r2SCAN+D3(BJ) predicts that TaWS3Se in Cm has an a-axis length of 12.52 Å, a unit-cell edge length b of 3.282 Å, a c lattice constant of 5.691 Å, a ρ of 7.759 g/cm^3, a mean NN distance of 2.442 Å and a β angle of the conventional unit cell of 98.77 °.